Calculations on CsLiSO4 (Pnma) with r2SCAN yield an electron band mass of 0.52 m_e.

With r2SCAN, we obtain for GaInCu2Se4 (#121) an electron band mass of 0.05 m_e.

With r2SCAN, we obtain for CaZrAs2O8 (#119) an electron band mass of 0.60 m_e.

Calculations on Rb4GeSiS6 (#8) with r2SCAN+rVV10 yield an electron band mass of 1.30 m_e.

With r2SCAN, we obtain for chalcopyrite SnBeP2 an electron band mass of 0.35 m_e.

Calculations on KPdScCl6 (P312) with r2SCAN+rVV10 yield an electron band mass of 12.00 m_e.

With r2SCAN+rVV10, we obtain for C12H12BN8O4PbRe (P-1) an electron band mass of 44.00 m_e.

Calculations on Li6HoB3O9 (#14) with r2SCAN yield an electron band mass of 0.69 m_e.

With r2SCAN+rVV10, we obtain for urea (CH4ON2) (#113) an electron band mass of 0.77 m_e.

With r2SCAN+rVV10, we obtain for InZnCl3 (#1) an electron band mass of 0.59 m_e.

With r2SCAN+rVV10, we obtain for NaClF6 (C2/m) an electron band mass of 2.60 m_e.

Calculations on TlCl4 (#12) with r2SCAN+rVV10 yield an electron band mass of 1.70 m_e.